Calculated properties

At the HSE06 level, monoclinic NaCdAuO2 (C2/m) shows a theoretical band gap of 1.81 eV.
At the r2SCAN+D4 level, orthorhombic dichlorine tetroxide (Pnma) shows a theoretical band gap of 3.21 eV.
According to HSE06, orthorhombic Na2YbCdSb2 (Pmc2_1) has a theoretical band gap of 0.80 eV.
At the HSE06 level, monoclinic TlAuI2 (C2/m) shows a theoretical band gap of 3.52 eV.
At the HSE06 level, rhombohedral Th3Sn2Se8 (R-3m) shows a theoretical band gap of 2.42 eV.
At the HSE06 level, monoclinic ordered Ga0.6Al0.4As (Cm) shows a theoretical band gap of 1.92 eV. In the lab, Ga0.6Al0.4As (alloy, F-43m) shows a band gap of 1.92 eV (film, 296 K, band-edge photoluminescence peak energy, composition by AES).
At the HSE06 level, hexagonal Sr3SCl4 (P6_3mc) shows a theoretical band gap of 5.04 eV.
According to r2SCAN+rVV10, tetragonal CsNaIn2Te4 (I422) has a theoretical band gap of 1.32 eV.